DFT results

Task: estimate the r²SCAN+SOC result for orthorhombic RhAs [Pnma] (relaxed using the r2SCAN functional, b the shortest axis and c the longest).
Answer: product ρλ of resistivity and mean free path (constant mean free path, along a) 29.7 ×10⁻¹⁶ Ω m², product ρλ of resistivity and mean free path (constant mean free path, along b) 21.4 ×10⁻¹⁶ Ω m², product ρλ of resistivity and mean free path (constant mean free path, along c) 16.7 ×10⁻¹⁶ Ω m² and product ρλ of resistivity and mean free path (constant mean free path, from the conductivity's mean over directions) 21.4 ×10⁻¹⁶ Ω m²

Q: What does TASK give for Al0.25Ga0.75As grown pseudomorphically on GaAs(001) (heterointerface 1) (remark: the alloy is an ordered stand-in; not checked against measurements)?
A: The conduction band offset (CBM of Al0.25Ga0.75As less that of GaAs) is 0.20 eV.

Q: What does r²SCAN-D4//ωB97X-D3(BJ) give for the gas-phase dissociation GaMeI → GaMe + I (remark: not checked against measurements)?
A: The bond dissociation energy at 0 K is 1.97 eV.

Task: estimate the r²SCAN result for an O atom (bonded to 2 In and 1 Ga; 3.56 Å from the defect) at interstitial H (charge -1; as H on metal; nearest metals In at 1.7 Å, In at 2.0 Å, Ga at 2.6 Å, Ga at 2.7 Å and Ga at 3.5 Å) in amorphous mixed oxide of indium, gallium and zinc in the atomic proportions 3:2:1 (remark: such values missed their lab check; a learned potential made the glass; usually not the lowest form at this charge).
Answer: quadrupole coupling C_Q of ¹⁷O 5.49 MHz and field-gradient asymmetry η 0.23

Q: What does r²SCAN+rVV10 give for H2 adsorbed on amorphous HfO2 slab with a coverage of 6.7 OH nm⁻², holding the Ru(dmbd)(CO)2 fragment left when Ru(dmbd)(CO)3 loses CO (slab cell with a surface area of 1.19 nm²) (remark: not checked against measurements; one patch of a glass that a learned potential made; the precursor's own reaction is doubtful)?
A: The molecular adsorption energy (negative if bound) is -0.08 eV.

Task: estimate the r²SCAN+rVV10 result for pentakis(dimethylamido)tantalum adsorbed on a full inhibitor layer of bis(dimethylamino)dimethylsilane (bound by SiMe2(NMe2)2 → SiC4H12N* + C2H6N*; 1.3 per nm²), less one molecule per cell, on bare W(110) (1.48 nm² cell).
Answer: shortest distance from the molecule's H to the surface's W 2.20 Å, height of the precursor's Ta above the undisturbed layer's top heavy atom 1.8 Å and net Bader charge of the adsorbed molecule -0.04 e

Task: estimate the rev-vdW-DF2 result for an ordered monolayer of the amine C18H39N (R-NH2 → RNH2*, R = octadecyl) on pristine anatase TiO2(101) (coverage 2.58 molecules nm⁻², 1 per surface cell) (remark: this kind of calculation missed its lab check; such changes were mostly too negative).
Answer: change in work function on coating (the step in the vacuum level, with no band bending) -1.81 eV

Q: What does harmonic transition-state theory on rev-vdW-DF2 give for the reaction Al(CH3)3Br* → Al(CH3)3* + Br* on Al-terminated Al3Ta(110) (remark: this method missed its lab check on barriers; only an estimate, as no saddle converged)?
A: The log10 of the forward rate constant in s⁻¹ (200 °C) is 10.9, the log10 of the forward rate constant in s⁻¹ (300 °C) is 11.4, the log10 of the forward rate constant in s⁻¹ (400 °C) is 11.8 and the log10 of the backward rate constant in s⁻¹ (300 °C, per site at unit coverages) is 8.5.

Q: What does r²SCAN on HSE06 geometries give for the (V_O + H_i) complex in quartz-type GeO2 (charge 0, spin 1/2, about C1 symmetry, nucleus: Ge with 3 O at 1.79 to 1.81 Å, with the most spin) (remark: this charge is never the stable one; the isotropic part lacks core polarization)?
A: The isotropic ⁷³Ge hyperfine coupling a is -658 MHz and the axial ⁷³Ge hyperfine coupling b (A∥ = a + 2b) is -12.1 MHz.

Q: What does HSE06 on r²SCAN geometries give for an O atom (bonded to 1 In, 2 Ga and 1 Zn; to 2 Ga and 1 Zn without the defect; 3.39 Å from the defect) at interstitial H (charge +1; as a hydroxyl; nearest metals Ga at 2.3 Å, Ga at 2.4 Å, Zn at 2.6 Å, Zn at 2.6 Å and Ga at 2.9 Å) in am-InGaZnO4 (remark: such values missed their lab check; a learned potential made the glass)?
A: The quadrupole coupling C_Q of ¹⁷O is 2.99 MHz.

Task: estimate the binary-encounter-Bethe (BEB) theory on Hartree-Fock orbitals with an ωB97M-V threshold result for gaseous GaO(OH) (name: hydroxooxogallium) (remark: not checked against measurements).
Answer: electron-impact ionization rate coefficient (Maxwellian electrons, kT = 2 eV) 1.7e-16 m³/s, electron-impact ionization rate coefficient (Maxwellian electrons, kT = 3 eV) 1.3e-15 m³/s, electron-impact ionization rate coefficient (Maxwellian electrons, kT = 5 eV) 8.2e-15 m³/s and electron-impact ionization rate coefficient (Maxwellian electrons, kT = 10 eV) 4.1e-14 m³/s

Q: What does ωB97M-V//ωB97X-D3(BJ) give for the gas-phase dissociative electron attachment e⁻ + Fe(CO)4(SMe2) → Fe(CO)3(SMe2)⁻ + CO (remark: not checked against measurements; the double hybrid and the other functionals disagree)?
A: The thermochemical threshold energy at 0 K is 0.11 eV.

Q: What does r²SCAN+rVV10 give for Gd_B in h-BN?
A: The Bader charge of the Gd atom (defect charge 0) is 1.91 e and the Bader charge of the Gd atom (defect charge -1) is 1.79 e.

Q: What does RPBE + Boltzmann transport with electron-phonon scattering give for Heusler LiIrGa2 (remark: the same calculation in r2SCAN missed its lab check)?
A: The phonon-limited resistivity at 295 K is 20.0 μΩ cm and the electron mean free path at 295 K, as ρλ over the phonon-limited resistivity is 4.14 nm.

Task: estimate the harmonic transition-state theory on optB88-vdW//rev-vdW-DF2 result for dissociation of adsorbed SiCl3I into SiCl2I* and Cl* on Si-terminated C54 TiSi2(111) (remark: the same calculation in rev-vdW-DF2 missed its lab check on barriers).
Answer: log10 of the forward rate constant in s⁻¹ (200 °C) 6.8, log10 of the forward rate constant in s⁻¹ (300 °C) 7.8, log10 of the forward rate constant in s⁻¹ (400 °C) 8.5, log10 of the backward rate constant in s⁻¹ (300 °C, per site at unit coverages) 0.7 and log10 of the reaction probability per collision from the gas (300 °C) -4.2

Q: What does HSE give for interstitial C in wurtzite AlN [P63mc] (net spin 0 μB at charge +4 and 1 μB at charge +3) (remark: one charge is never the lowest (negative U); the same atoms are lower as another defect; an unsure charge correction; other motions may carry the capture; such barriers missed their lab check, and real ones can be far lower)?
A: The Marcus capture barrier (electron capture at charge +4) is 1.69 eV.

Task: estimate the scalar-relativistic r²SCAN result for a pair of neutral Tc and Pd atoms in vacuum (lowest state found, E_int/V_nn, with V_nn the nuclear repulsion energy) (remark: not checked against measurements).
Answer: screening function (0.7 Å apart) 0.0234, screening function (0.8 Å apart) 0.0154 and screening function (0.9 Å apart) 0.0102

Task: estimate the HSE result for tetragonal (P42/nmc) HfO2 doped with Al on 6.25% of the cation sites, with compensating vacancies on 1.56% and uncompensated vacancies on 1.56% of the O sites (fully relaxed, single Hf30Al2O62 SQS) (remark: not checked against measurements; the tetragonal cell is distorted, and is tetragonal only on average).
Answer: shortest edge of the pseudocubic cell 5.056 Å, middle edge of the pseudocubic cell 5.056 Å and longest edge of the pseudocubic cell 5.172 Å

Task: estimate the r²SCAN result for the Σ13 (320)[001] symmetric tilt grain boundary in diamond-cubic Si (remark: not checked against measurements).
Answer: grain boundary energy 0.652 J/m² and excess volume per area 0.00 Å

Task: estimate the HSE result for an adatom of Sn on free-standing monolayer 2H-MoTe2 (remark: not checked against measurements).
Answer: formation energy when neutral (from α-Sn) 2.31 eV

Q: What does r²SCAN+rVV10 give for Mg_5 on graphene (lowest in energy among the heaped or upright isomers)?
A: The shortest Mg-Mg distance within the cluster is 2.92 Å, the shortest distance to a surface C atom is 2.54 Å, the net Bader charge on the cluster is 1.08 e, the net Hirshfeld spin moment on the cluster is 0.8 μB and the adhesion energy against the free cluster frozen in this shape (positive if bound) is 1.07 eV.

Task: estimate the PBE0-D3(BJ)/SMD//B3LYP-D4 result for the wet-etch step in which aqueous NH2OH, reacting through its O, breaks the Si-O bond of Si(OSiH3)F2-OSiH3 (cluster model for SiO2) (3 additional explicit water molecules, 1 M etchant, associative mechanism) (remark: this method missed its lab check).
Answer: Gibbs energy barrier at 25 °C (largest rise from the reactants or any minimum reached first, even off the path) 51.9 kJ/mol and log10 of the Eyring rate per bond in s⁻¹ (25 °C, 1 mol/L of etchant) 3.7

Task: estimate the HSE06 on r²SCAN geometries result for a Zn atom (bonded to 4 O; 3.31 Å from the defect) at an O vacancy holding two H (charge 0; as two H on metals; the missing O was bonded to 2 Ga and 1 Zn; nearest metals Ga at 1.9 Å, Ga at 2.0 Å, Zn at 2.2 Å, Ga at 3.1 Å and Ga at 3.2 Å) in amorphous mixed oxide of indium, gallium and zinc in the atomic proportions 1:3:2 (remark: such values missed their lab check; a learned potential made the glass).
Answer: quadrupole coupling C_Q of ⁶⁷Zn -18.3 MHz

Q: What does ωB97M-V//ωB97X-D3(BJ) give for the gas-phase abstraction Cu(iPr-amd) + H → Cu(CH3CH(CH3)NC(CH3)NC(CH3)CH3) + H2 (iPr-amd: N,N'-diisopropylacetamidinate)?
A: The Eckart tunneling factor at the highest transition state (100 °C) is 1, the Eckart tunneling factor at the highest transition state (200 °C) is 1, the Eckart tunneling factor at the highest transition state (300 °C) is 1 and the Eckart tunneling factor at the highest transition state (400 °C) is 1.

Task: estimate the r²SCAN result for an O atom (bonded to 1 In, 1 Ga and 1 Zn; 3.77 Å from the defect) at interstitial H (charge +1; as a hydroxyl; nearest metals Zn at 2.4 Å, In at 2.5 Å, Ga at 2.5 Å, Ga at 2.5 Å and Zn at 2.6 Å) in amorphous mixed oxide of indium, gallium and zinc in the atomic proportions 2:1:2 (remark: not checked against measurements; a learned potential made the glass; without the cell's charged background, about 0.2 eV higher per unit of positive charge; with the core hole its sign may differ).
Answer: initial-state O 1s binding-energy shift (relative to its element's mean in the defect-free film) -0.22 eV and initial-state O 1s binding-energy shift (relative to the same atom without the defect) 0.12 eV

Task: estimate the GGA-PBEsol result for cubic Rh(465) [Fm-3m] (stepped surface with (111) terraces, unreconstructed) (remark: not checked against measurements).
Answer: surface energy 2.7 J/m2

Q: What does PBEsol on r²SCAN geometries give for glide on (110) with slip vector 1/2[1-10] in cubic InP [F-43m] (remark: not checked against measurements)?
A: The unstable stacking fault energy (relaxed only along the normal) is 1130 mJ/m².

Q: What does rev-vdW-DF2//r²SCAN+rVV10 give for the reaction O-H* + MoO2Cl2 → O-MoO2Cl* + HCl at a full inhibitor layer of bis(dimethylamino)dimethylsilane (bound by SiMe2(NMe2)2 + H* → SiC4H12N* + C2H7N; 2.0 per nm²) on OH/NH-covered β-Si3N4(0001), with 6.0 OH nm⁻² and 6.0 NH nm⁻² (slab cell with a surface area of 1.50 nm²) (remark: not checked against measurements; an unconfirmed saddle; the slab has a lower form)?
A: The transition-state energy (relative to the separated reactants) is 1.26 eV and the activation barrier (from the adsorbed state) is 1.79 eV.

Task: estimate the rev-vdW-DF2 result for solid Cu2(C10H22N3)2 (C10H22N3 has SMILES CC(C)N=C([N-]C(C)C)NC(C)C) (molecular solid, C2/c, 2 f.u. per primitive cell).
Answer: mean Cu-N bond length 1.874 Å, mean bridged Cu-Cu distance 2.420 Å, shortest intermolecular H-H contact 2.15 Å, shortest intermolecular C-H contact 2.84 Å, shortest intermolecular N-H contact 2.93 Å and shortest intermolecular Cu-C contact 3.76 Å

Q: What does LAK give for orthorhombic Y3Ru [Pnma] (DFT-r2SCAN optimised structure, c_0 < a_0 < b_0)?
A: The mean Fermi velocity is 2.53 ×10⁵ m/s.

Q: What does r²SCAN+rVV10 give for a C atom (in CH3; bonded to 3 H, and to Si of the surface; 1.5 Å above the adsorbate-free surface's top heavy atom) of reacted GaMe3 (split into CH3Ga (on Ni and Si) and 2 × CH3 (on Si)) on pristine (010) facet of Pnma NiSi (smallest lattice constant b) (at a coverage of 0.89/nm²) (remark: the thin slab distorts; the surface is metastable, as it has a lower form; other products may be lower)?
A: The shortest bond length C-H is 1.09 Å, the longest bond length C-H is 1.11 Å and the bond length C-Si (to the surface) is 1.90 Å.

Q: What does r²SCAN-D4//ωB97X-D3(BJ) give for the gas-phase protolysis Ru(CH3)Cp(CO)2 + N2H4 → Ru(NH2NH)Cp(CO)2 + CH4 (remark: the same calculation in ωB97M-V missed its lab check on transition metals' reaction enthalpies)?
A: The reaction enthalpy at 298 K is -15.4 kJ/mol.